- OH-terminated α-cristobalite SiO2(101) with 4.9 single Si-OH groups per nm², band of the Si-O stretch of OH bonded to Si (mixed with the motion of the slab's own bonds; 2 modes per cell) at the reacting site after the step O-H* + SiH2I2 → O-SiH2I* + HI, 1.6 nm² surface cell: PBEsol (remark: not checked against measurements; the product may have lower forms; rough, from few k-points) sum of the two in-plane components of the infrared intensity per cell 39 km/mol